Simulation summary

At the GFN1-xTB (tight binding) level, face-centered cubic palladium (+1.5% biaxial strain in the (111) plane, other dimensions held) shows an energy relative to the unstrained structure of 7.520 meV atom⁻¹ and a mean in-plane stress σ∥ (positive = tensile) of 4.379 GPa.

At the optB88-vdW level, SiO2 (silicon dioxide) [C222_1] (+2.4% shear strain between [100] and [010]) shows an energy relative to the unstrained structure of 0.282 meV atom⁻¹ and a shear stress τ of 0.433 GPa.